Task: estimate the PBEsol result for In7PSb6 in I-4m2, #119.
Answer: elastic constant C44 27.49 GPa, Poisson's ratio (Hill average) 0.297, Vickers hardness (empirical estimate) 3.195 GPa, longitudinal speed of sound in a polycrystal 3.620 km/s, transverse speed of sound in a polycrystal 1.945 km/s and elastic Debye temperature 201.2 K

Task: estimate the SevenNet-0 (machine-learned potential) result for RuW2Mo3 in P4/mmm, #123.
Answer: elastic constant C44 26.21 GPa, Poisson's ratio (Hill average) 0.454, longitudinal speed of sound in a polycrystal 4.855 km/s, transverse speed of sound in a polycrystal 1.409 km/s and elastic Debye temperature 190.8 K

Q: What does PET-OMAD-S (machine-learned potential) give for gallium tantalate in I4_1md, #109?
A: The elastic constant C44 is 100.7 GPa, the Poisson's ratio (Hill average) is 0.318, the longitudinal speed of sound in a polycrystal is 6.422 km/s, the transverse speed of sound in a polycrystal is 3.321 km/s and the elastic Debye temperature is 499.6 K.

Q: What does MACE-MPA-0 (machine-learned potential) give for Al2Cd3Te6 in R3, #146?
A: The elastic constant C44 is 11.10 GPa, the Poisson's ratio (Hill average) is 0.281, the longitudinal speed of sound in a polycrystal is 2.860 km/s, the transverse speed of sound in a polycrystal is 1.577 km/s and the elastic Debye temperature is 158.5 K.

Q: What does PET-MAD-S 1.6+D3(BJ) (machine-learned potential) give for Ga3In3P4As2 in P3m1, #156?
A: The elastic constant C44 is 29.41 GPa, the Poisson's ratio (Hill average) is 0.279, the Vickers hardness (empirical estimate) is 5.425 GPa, the longitudinal speed of sound in a polycrystal is 4.899 km/s, the transverse speed of sound in a polycrystal is 2.712 km/s and the elastic Debye temperature is 314.3 K.

Q: What does PBEsol give for AlAg2 in Fm-3m, #225?
A: The elastic constant C44 is 14.65 GPa, the Poisson's ratio (Hill average) is 0.436, the longitudinal speed of sound in a polycrystal is 3.753 km/s, the transverse speed of sound in a polycrystal is 1.267 km/s and the elastic Debye temperature is 162.2 K.

Task: estimate the HSE06 result for AgPd5Se in P4/mmm, #123.
Answer: elastic constant C44 42.07 GPa, Poisson's ratio (Hill average) 0.363, longitudinal speed of sound in a polycrystal 4.329 km/s, transverse speed of sound in a polycrystal 2.007 km/s and elastic Debye temperature 266.2 K

Task: estimate the LDA result for SnGaNi in F-43m, #216.
Answer: elastic constant C44 46.74 GPa, Poisson's ratio (Hill average) 0.324, longitudinal speed of sound in a polycrystal 4.644 km/s, transverse speed of sound in a polycrystal 2.371 km/s and elastic Debye temperature 310.8 K